| Compound | Space group | System | Theory | Remark | Strain derivative of the formation energy in charge state 0 under tensile biaxial strain in the (001) plane [meV/%] | Formation energy change per unit tensile strain under [100] uniaxial stress, defect charge 0 [meV/%] |
|---|---|---|---|---|---|---|
| IGZO (InGaZnO4) | P2/m, monoclinic | Zn on the In site (Zn_In), with its cations ordered, in its lowest form at each charge | HSEsol | the supercell may bias an open shell's anisotropy; not checked against measurements | 104 | 16 |